Simulation summary

According to r²SCAN+rVV10, Ta2Se3(10-1) grown on Nb2Se3(10-1) has an ideal work of separation of 0.676 J/m^2, a minimum distance across the interface d_min of 2.94 Å and a CPD of -0.257 eV. According to r²SCAN+rVV10, TiO2(110) (P42/mnm) grown on BP(110) has an ideal work of separation of 0.786 J/m^2, a minimum distance across the interface d_min of 1.46 Å and a dipole potential step across the interface of 0.0257 eV. At the r²SCAN+rVV10 level, CaGeN2(001) grown on CaZnF4(001), coincidence cell 2 shows an ideal work of separation of 2.04 J/m^2, a minimum distance across the interface d_min of 1.92 Å and a dipole potential step across the interface of -0.983 eV. According to HSE06 + SOC, AlAs0.375P0.625/AlAs0.25P0.75 on GaP(001) has a CBO (second layer − the first layer) of -0.0304 eV, a VBO (first layer − the second layer) of 0.101 eV, a theoretical band gap of the first layer of 1.90 eV and a theoretical band gap of the second layer of 1.98 eV. At the r²SCAN+rVV10 level, CoPt(001) grown on RuSe2(100) (remark: this method failed a lab check: work of separation) shows an ideal work of separation of 2.46 J/m^2. At the r²SCAN+rVV10 level, InSb(110) grown on SnTe(110) shows an ideal work of separation of 0.734 J/m^2, a minimum distance across the interface d_min of 2.93 Å and a dipole potential step across the interface of -0.0506 eV. At the r²SCAN+rVV10 level, the ZrS3 bilayer (remark: this method failed a lab check: work of separation) shows a W_sep of 0.321 J/m^2. According to r²SCAN+rVV10, Mo(110) on Ti2N(101) (anti-rutile structure) has an ideal work of separation of 3.77 J/m^2, a min(W_sep, 2γ_metal) of 3.77 J/m^2, a θ_c of 83.3 deg and an interfacial distance of 1.95 Å.